O vacancy with added S near the amorphous Al<sub>2</sub>O<sub>3</sub>/amorphous InGaZnO<sub>4</sub> interface, distance from interface 1 into the amorphous Al<sub>2</sub>O<sub>3</sub>: 0.6 Å by HISS (remark: one site in one model; a metastable level in HSE06; the passivant doesn't stay bonded at the defect; includes a wider rearrangement of the stack; the same calculation in HSE06 missed its lab check) -> +3/+2 trap level above the valence band edge of amorphous InGaZnO<sub>4</sub> 1.49 eV
an O vacancy with added 2 H near the interface of amorphous SiO2 on amorphous InGaZnO4, 0.3 Å into the amorphous SiO2 from interface 1 by r2SCAN (remark: one site in one model; the passivant doesn't stay bonded at the defect; its depth differs with its charge; the same calculation in HSE06 missed its lab check) -> +4/+2 trap level above the valence band edge of amorphous InGaZnO<sub>4</sub> 0.51 eV
interstitial O atom in the vicinity of the a-HfO<sub>2</sub>/a-InGaZnO<sub>4</sub> interface, 1.8 Å into the amorphous HfO2 from interface 1, bonded to 3 Hf at charge +2, bonded to 1 Ga + 2 Hf + 1 In at charge -2 by HISS (remark: one site in one model; a metastable level in HSE06; the defect moves or rebonds away from this site; its depth differs with its charge; the same calculation in HSE06 missed its lab check) -> -1/-2 trap level above the valence band edge of amorphous InGaZnO<sub>4</sub> 1.54 eV